DFT results

Crystal  Space group  Case  Theory  Remark  Result
β-Si3N4  P63/m  neutral N vacancy (site 2 of 2), 28-atom cell  DFT (PBEsol)  -  average outward breathing displacement of the defect's nearest neighbours -0.106 Å; maximum host-atom displacement 0.214 Å
As2Se3  -  neutral As-on-Se antisite (site 1 of 2) in a sheet, 30-atom cell  PBE+D3(BJ)  -  total magnetic moment per cell 1 μB; maximum local spin moment 0.210 μB
PdSn4  -  (110)-cut slab, ~8 Å thick  DFT (r2SCAN)  -  work function φ 4.28 eV
Ga6PAs5  P3m1  neutral As monovacancy (VAs) (site 5 of 5), cell size N_atoms = 36  PBEsol+D3(BJ)  doubtful  total magnetic moment per cell 0.002 μB; maximum local spin moment 0.000 μB
Ni2AuSn  Fm-3m  neutral Au monovacancy (VAu), 32-site supercell, all Δμ = 0 relative to the elemental phases  MACE-MPA-0 (machine-learned potential)  -  formation energy 0.84 eV
NaH  I4/mmm  neutral O interstitial (O(i)), 32-atom supercell at +1% equibiaxial strain parallel to (001), H-rich growth conditions  SevenNet-l3i5+D3(BJ) (machine-learned potential)  -  formation energy -3.28 eV
HfSiC2  R3m  -  DFT (r2SCAN)  -  computed min. direct gap 1.597 eV
NaLiAl2O4  C2/m  -  HSE06@PBE  -  computed band gap 7.44 eV